{"compound": "α-cristobalite SiO2(101) with a single-silanol density of 4.9 nm⁻²", "system": "reaction O-H* + Sn(OMe)4 → O-Sn(OMe)3* + MeOH (first ligand exchange), A_cell = 1.63 nm²", "method": "HSE06-D3(BJ)//r²SCAN+rVV10 with a ωB97M-V cluster correction", "remark": "not checked against measurements", "adsorption energy before reaction (negative if bound) [eV]": -1.71, "reaction energy (from the separated reactants to the separated products) [eV]": -1.06, "reaction energy (from the separated reactants to the adsorbed products, before desorption) [eV]": -1.85, "desorption energy of the gaseous product [eV]": 0.78}
{"compound": "individual F atom on the (0001) surface of Os", "method": "RPBE", "remark": "not checked against measurements", "adsorption energy from the free atom (negative if bound) [eV]": -3.680}
{"compound": "bilayer of SnSSe (S-Sn-Se from the bottom) on SnSSe (Se-Sn-S from the bottom) sliding from AcB CbA to AcB AcB stacking", "system": "bottom-up stacking notation, uppercase anions", "method": "rev-vdW-DF2", "remark": "not checked against measurements; sensitive to the choice of valence shells", "interlayer binding energy (in AcB AcB stacking) [meV/Å²]": 17.88, "sliding barrier (out of AcB AcB stacking) [meV per unit cell]": 36.24, "sliding barrier per area (out of AcB AcB stacking) [meV/Å²]": 2.963, "sliding barrier (out of AcB CbA stacking) [meV per unit cell]": 8.66, "peak interlayer shear stress (out of AcB AcB stacking) [MPa]": 572}
{"compound": "amorphous In-Ga-Zn oxide (In:Ga:Zn = 3:2:1)", "system": "O atom (neighbours Ga at 1.84 Å (which has 4 O), Ga at 2.00 Å (5 O), Zn at 2.05 Å (4 O), Zn at 2.18 Å (5 O)), defect-free, quenched sample 7, 1 eV broadening, energy scale calibrated to ZnO's measured peak", "method": "r²SCAN with half a core hole", "remark": "not checked against measurements; a learned potential made the glass", "peak cross-section of the O K-edge absorption (1st of 2 peaks) [Mb]": 1.17, "peak cross-section of the O K-edge absorption (2nd of 2 peaks) [Mb]": 1.10}